* amorphous HfO2 with 6.7 OH per nm², H2O adsorbed on a full inhibitor layer of ethanethiol (bound by EtSH + OH* → C2H5S* + H2O; 3.3 per nm²), 1.19 nm² cell, gas at 10 Pa: transition-state theory on rev-vdW-DF2//r2SCAN+rVV10 (remark: r2SCAN+rVV10 missed its lab check on layers' densities and losses; one patch of a glass that a learned potential made; the reference surface relaxed to a lower form) base-10 logarithm of the equilibrium fractional coverage of the intact adsorbate at 250 °C, without reactions -6.9